Simulation summary

At the r²SCAN level, a neutral vacancy on the vanadium sublattice in Ta3TiVC5 (space group R3m) (supercell of 40 atoms) shows a mean outward shift of the defect site's first shell of neighbours of 0.050 Å and a largest shift of a host atom of 0.074 Å.